Computed values

When Mg on Zr's site next to N on O's site in monoclinic ZrO2 (P21/c) (charge +2, spin 1/2, on the O site with 3 Zr at a mean 2.09 Å, about C1 symmetry, nucleus: Zr with 7 O at 2.09 to 2.28 Å, 3.31 Å from the atom with the most spin) is calculated with PBEsol on HSE06 geometries, the C_Q(⁹¹Zr) is -44.5 MHz and the Voronoi spin population of the atom is 0.013 electrons.